Simulation summary

At the r2SCAN's bands fitted to HSE06's (with spin-orbit coupling) level, Rb2Ni3S4 in Fmmm (temperature: 600, bands: hse06, doping: 21) shows a bandgap of the input band structure (HSE06 with spin-orbit coupling, negative if the bands overlap) of 2.26 eV. At the r2SCAN's bands fitted to HSE06's (with spin-orbit coupling) level, LiH in P6₃/mmc, No. 194 (temperature: 600, bands: hse06, doping: 20) shows a bandgap of the input band structure (HSE06 with spin-orbit coupling, negative if the bands overlap) of 2.74 eV.